Simulation summary

At the DFT (r2SCAN) level, the (100) surface of CaF2 (Fm-3m) (fluorite-type structure, 16.3 Å slab, relaxed in the 1×1 cell, a cut that shares one atomic plane's atoms between the two sides, with F outermost on both sides) (remark: may depend on the slab's thickness; may be a surface state) shows an ionisation potential (vacuum level minus highest occupied level) of 9.02 eV.
At the DFT (r2SCAN) level, the (010) surface of HfO2 (Pca21) (polar orthorhombic structure, axes b < c < a, 20.1 Å slab, relaxed in the 1×1 cell, cut between atomic planes 0.71 Å apart, with O outermost on both sides) (remark: may be a surface state) shows an ionisation potential (vacuum level minus highest occupied level) of 7.41 eV.